Calculated properties

crystal; case; theory; remark; result
a-TiO2 with an OH site density of 4.1 sites/nm²; "reaction [C2H5O]* + Ru(tmm)(CO)3 → [C2H5O]Ru(tmm)(CO)2* + CO (Ru(tmm)(CO)3 = tricarbonyl(trimethylenemethane)ruthenium) at a full inhibitor layer of ethanol (bound by EtOH + OH* → C2H5O* + H2O; 4.1 per nm²), A = 1.46 nm² per cell"; HSE06-D3(BJ)//r²SCAN+rVV10; "not checked against measurements; one patch of a glass that a learned potential made"; reaction energy (from the separated reactants to the adsorbed products) 0.59 eV
the reaction Si2H6* + Br* → SiH3SiH2* + HBr* on Si-terminated Mo3Si(110); -; rev-vdW-DF2; "not checked against measurements; an adsorbate has partly split"; reaction energy (each species adsorbed separately) 0.57 eV
the reaction CH3NH2* → CH3NH* + H* on Al/Rh-terminated RhAl(110); -; r²SCAN+rVV10//rev-vdW-DF2; not checked against measurements; reaction energy (each species adsorbed separately) -0.17 eV
a-SiO2 with an OH site density of 4.1 sites/nm²; reaction O-H* + SiMe3(NEt2) → O-SiMe3* + HNEt2 (SiMe3(NEt2) = (diethylamino)trimethylsilane), A = 1.45 nm² per cell; rev-vdW-DF2//r²SCAN+rVV10; "not checked against measurements; one patch of a glass that a learned potential made; the reference surface relaxed to a lower form; the slab has a lower form"; "reaction energy (from the separated reactants to the adsorbed products) -1.46 eV; reaction energy (from the separated reactants to the separated products) -0.95 eV; desorption energy of the gaseous product 0.51 eV"
the reaction CNC(CH3)NCHO* → CHNC(CH3)NC* + O* on Ir(111); -; rev-vdW-DF2; not checked against measurements; reaction energy (each species adsorbed separately) 0.15 eV
clean Si(001)-2×1; reaction PH2C(CH3)3(g) → PHC(CH3)3* + H* (dissociative adsorption) at neighbouring atoms of two dimers in one row (bare Si and bare Si), 2.36 nm² cell; RPBE//r²SCAN+rVV10; "not checked against measurements; the path was followed in a higher electronic state"; reaction energy (from the separated reactants to the product) -1.16 eV
BHCl* → BH* + Cl* on Ru(0001); -; rev-vdW-DF2; not checked against measurements; reaction energy (each species adsorbed separately) -0.51 eV
SiH3* → SiH2* + H* on Mo(111); -; RPBE//rev-vdW-DF2; not checked against measurements; reaction energy (each species adsorbed separately) -0.22 eV
the reaction CH3N* → CH3* + N* on Si-terminated HfSi(210) (axes b < c < a); -; rev-vdW-DF2; not checked against measurements; reaction energy (each species adsorbed separately) 0.25 eV
reaction OH* → H* + O* on Sc/Si-terminated ScSi(010) (axes c < a < b); -; RPBE//rev-vdW-DF2; "not checked against measurements; the program warned about an electronic state"; reaction energy (each species adsorbed separately) -0.13 eV
the reaction Co(acac)3* + H* → Co(acac)2* + Hacac* on Co/Si-terminated CoSi(100); Hacac: acetylacetone (enol), acac: acetylacetonate; optB88-vdW//rev-vdW-DF2; this method puts whole depositions too far uphill; reaction energy (each species adsorbed separately) -1.31 eV
a-Al2O3 with an OH site density of 7.2 sites/nm²; "reaction [C4H12NSi]* + Mo(C6H6)2 → [C4H12NSi]Mo(C6H6)* + C6H6 at a full inhibitor layer of bis(dimethylamino)dimethylsilane (bound by SiMe2(NMe2)2 + H* → SiC4H12N* + C2H7N; 1.8 per nm²), less one molecule per cell,, A = 1.11 nm² per cell"; rev-vdW-DF2//r²SCAN+rVV10; "not checked against measurements; a structure isn't fully relaxed; one patch of a glass that a learned potential made; the slab has a lower form"; reaction energy (from the separated reactants to the separated products) 1.67 eV
CH3CH(CH3)NCHCNC(CH2)CH2* → CH3CH(CH2)NCHCNC(CH2)CH2* + H* on Ni(111); -; RPBE//rev-vdW-DF2; not checked against measurements; reaction energy (each species adsorbed separately) 0.53 eV
elementary step cyclo[CH(SiCl3)CHCHCHCH]* ⟶ cyclo[CH(SiCl2)CHCHCHCH]* + Cl* on the Ru/Si-terminated (110) facet of RuSi in the CsCl structure; -; optB88-vdW//rev-vdW-DF2; not checked against measurements; reaction energy (each species adsorbed separately) -0.66 eV
Si0.5Ge0.5(100)-(2×1) with its dimer atoms each bearing one Cl; "etch step (*Si)2GeCl2 → the surface without it + GeCl2(g) (GeCl2 leaving; once the site has reacted with 1 Cl2), Ge site with initial d(Ge–Cl) = 2.14, 2.24 Å and d(Ge–Si) = 2.37, 2.46 Å, 1.22 nm² supercell"; RPBE//r²SCAN+rVV10; "not checked against measurements; includes the strain of a crowded layer; one random arrangement of the alloy"; reaction energy (to the adsorbed products, before desorption) -0.61 eV
CH3O* → CH3* + O* on W(110); -; RPBE//rev-vdW-DF2; not checked against measurements; reaction energy (each species adsorbed separately) -1.54 eV
elementary step Cp2ScCl_ads + AlI3_ads → Cp2Sc_ads + AlClI3_ads on the Al/Sc-terminated (111) facet of Al3Sc; -; rev-vdW-DF2; this method puts whole depositions too far uphill; reaction energy (each species adsorbed separately) 0.76 eV
CHNH* → HCN* + H* on Al/Ni-terminated NiAl(110); -; r²SCAN+rVV10//rev-vdW-DF2; not checked against measurements; reaction energy (each species adsorbed separately) 0.10 eV
surface reaction Mo(NH)(OH)Cl(ads) → Mo(NH)Cl(ads) + OH(ads) on Mo/N-terminated β-Mo2N(001); -; RPBE//rev-vdW-DF2; this method puts whole depositions too far uphill; reaction energy (each species adsorbed separately) 0.22 eV
breakdown of Al(CH3)2Cl already adsorbed on copper (111) into Al(CH3)Cl* and CH3*; -; RPBE//rev-vdW-DF2; this method puts whole depositions too far uphill; reaction energy (each species adsorbed separately) 0.35 eV
m-HfO2(-111), clean surface; ligand transfer O* + PCl3 → O-PCl2* + Cl*, which hands Cl to a top Hf atom (originally bonded to 6 O), surface area of 1.31 nm² per cell; rev-vdW-DF2//r²SCAN+rVV10; "not checked against measurements; the ligand ends on another atom"; "reaction energy (from the separated reactants to the product) -2.46 eV; reaction energy (from the separated reactants to the product, at the best site found) -2.56 eV"
otherwise H-terminated Ge(001)-(2×1); "reaction Si2H5* → SiH* + SiH4(g) (elimination from an adsorbed fragment; the group's SiH3 leaves with one of its own H atoms) at the two atoms of one dimer (Ge-Si2H5 and Ge-H), A = 2.56 nm² per surface cell"; rev-vdW-DF2//r²SCAN+rVV10; not checked against measurements; "reaction energy (to the separated products) 1.78 eV; reaction energy (to the adsorbed products, before desorption) 1.56 eV; desorption energy of the gaseous product 0.22 eV"
bare TiN(100) slab; reaction thiophene → C4H4S* (with its ring open), A = 1.16 nm² per cell; rev-vdW-DF2//r²SCAN+rVV10; not checked against measurements; reaction energy (from the separated reactants to the adsorbed products) -0.52 eV
the reaction Co(CH2CHCH2)* → Co* + CH2CHCH2* on Si-terminated CoSi2(111); -; r²SCAN+rVV10//rev-vdW-DF2; this method puts whole depositions too far uphill; reaction energy (each species adsorbed separately) 0.17 eV
reaction Ir(acac)(CO)2* + H* → Ir(CO)2* + Hacac* on Si-terminated IrSi(011) (axes b < a < c); Hacac: acetylacetone (enol), acac: acetylacetonate; RPBE//rev-vdW-DF2; this method puts whole depositions too far uphill; reaction energy (each species adsorbed separately) -0.94 eV
dissociation of adsorbed HCOOH into adsorbed COOH and H on CO-precovered Rh(111) (6.0 CO per nm²); in-plane cell area 1.01 nm²; RPBE//rev-vdW-DF2; not checked against measurements; reaction energy (each species adsorbed separately) -0.16 eV
step in which adsorbed MoF6 and adsorbed SiCl3 react to give adsorbed MoF5 and adsorbed SiCl3F on Si-terminated tetragonal MoSi2(112); -; r²SCAN+rVV10//rev-vdW-DF2; this method puts whole depositions too far uphill; reaction energy (each species adsorbed separately) -0.15 eV
the reaction SiCl3N(C(CH3)(NCH3))(CH3)* → SiCl2N(C(CH3)(NCH3))(CH3)* + Cl* on Si-terminated NiSi2(111); -; RPBE//rev-vdW-DF2; "not checked against measurements; a lower, chelated state may have been missed"; reaction energy (each species adsorbed separately) -1.11 eV
reaction Cu(hfac)* + H* → Cu* + Hhfac* on Al-terminated θ-CuAl2(001); Hhfac: hexafluoroacetylacetone (enol), hfac: hexafluoroacetylacetonate; RPBE//rev-vdW-DF2; "this method puts whole depositions too far uphill; the surface itself rearranges"; reaction energy (each species adsorbed separately) 0.39 eV
amorphous WO3 with 4.1 OH per nm² (a model of tungsten's native oxide); "reaction Ru(tmm)(CO)3 → C7H5O3Ru* + H* (by C-H scission; Ru(tmm)(CO)3 = tricarbonyl(trimethylenemethane)ruthenium), 1.46 nm² cell"; ωB97M-V//r²SCAN+rVV10; "not checked against measurements; one patch of a glass that a learned potential made"; reaction energy (from the separated reactants to the adsorbed products) 0.68 eV
breakdown of CH2CCH already adsorbed on cobalt (0001) into CH2C* and CH*; -; rev-vdW-DF2; not checked against measurements; reaction energy (each species adsorbed separately) 0.31 eV
CCCC* + C2* formation from open-chain C6* on NbSi2(10-12) with Si termination; chain-C6: a chain of bare carbon atoms; RPBE//rev-vdW-DF2; not checked against measurements; reaction energy (each species adsorbed separately) -0.07 eV